Simulation summary

Formula, Space group, Functional, ΔH_f [eV per atom]
MgZrCoIn, F-43m, GGA-PBEsol, -0.16